1. Pb₂LuSbO₆ (P4/mmm): PBEsol electron effective mass 0.38 m0
2. HgZn₂SeTe₂ (I4̄m2): PBEsol volume 28 A^3/atom
3. GaInPt (F4̄3m): PET-OMAD-S (machine-learned potential) compression modulus 105 GPa
4. ordered LiCl₀.₂₅I₀.₇₅ (Cm), under an applied pressure of 0.5 GPa: PBEsol unit-cell parameter a 15.73 Å, b lattice parameter 4.355 Å, unit-cell parameter c 7.426 Å, calculated density 3.281 g/cm³, mean nearest-neighbour distance 2.537 Å, mean Li-site bond distance (CN = 4) 2.647 Å
5. SnCuAg₂ (Pm): LDA ΔE_f 0.1 eV atom⁻¹
6. CuPb₂O₂Br (R3̄m): PBE+U C33 96.81 GPa, C44 6.64 GPa, ν_H 0.416, aggregate compressional wave velocity V_P 3.187 km s⁻¹, transverse wave speed c_T in a polycrystalline solid 1.206 km s⁻¹, Debye temperature derived from elastic moduli 142.8 K
7. GaZn (P4/mmm): LDA (remark: without LO-TO splitting) highest phonon wavenumber at q = 0 (without LO–TO splitting) 132 1/cm
8. NbAlO₄ (P4̄m2): PBE computed minimum direct band gap 2.193 eV
9. MoTaHfC₃ (P3̄m1), P3̄m1 atomic arrangement with 0% mixed pairs: r2SCAN volume 11 A^3/atom
10. Ti₄CaSrBa₂O₁₂ (I4/mmm): PBEsol volume 12 A^3/atom
11. ordered InP₀.₅As₀.₅ (R3m), +2.4% isotropic strain within the (0001) plane: PBE volume 29 A^3/atom
12. Ni₃Cu₃FeMn (P4̄m2), using the MnFePd₃Ni₃ cell parameters: PBEsol mean nearest-neighbour distance 2.586 Å, mean Cu-site bond distance (CN = 12) 2.601 Å
13. NbNaS₃ (R3c): GW (G₀W₀@PBE) computed E_g 1.4 eV
14. CrO (P42/mmc), +1.6% biaxial strain in the (001) plane: r2SCAN largest atomic spin magnetic moment 3.414 μB, E_strained − E_unstrained 3.012 meV/atom, direction-averaged in-plane stress σ_ip (positive for tension) 2.835 GPa
15. Ba2PbSb2 (Cmc21): LDA ΔE_f -0.9 eV atom⁻¹
16. Al₂Ga₃In₃As₈ (P3m1), +1.2% isotropic strain within the (0001) plane: GFN1-xTB (tight binding) E_strained − E_unstrained 2.363 meV/atom, direction-averaged in-plane stress σ_ip (positive for tension) 1.284 GPa